Task: estimate the LDA result for La2GeCN4F2 (space group C2/m) (remark: doubtful: it includes the strain energy of another functional's geometry).
Answer: energy of mixing from LaCN2F and LaGeN2F in the Cmcm structure 34.57 meV/atom